Computed values

melt-quenched amorphous InGaZnO₄ (quench rate 270 K/ps), O atom (bonded to 1 In and 3 Zn at 1.92 to 2.23 Å), pristine structure from quench run 4 / r²SCAN (remark: such values missed their lab check; a learned potential made the glass) / NQCC C_Q for ¹⁷O -2.19 MHz / EFG asymmetry parameter η 0.06
amorphous InGaZnO_x (In/Ga/Zn molar ratio 1/2/1), O atom (bonded to 1 In, 2 Ga and 1 Zn; 2.49 Å from the defect) at an O vacancy (charge 0; the missing O was bonded to 1 Ga and 3 Zn; nearest metals Zn at 1.5 Å, Zn at 1.6 Å, Zn at 1.6 Å, Ga at 2.7 Å and In at 3.5 Å) / HSE06 on r2SCAN geometries (remark: such values missed their lab check; a learned potential made the glass; the sign means little, as η is near 1) / NQCC C_Q for ¹⁷O -2.71 MHz